DFT results

At the r2SCAN meta-GGA level, Mg6STeSe4 (space group C2/m) shows a volume of 20.9 Å3/atom.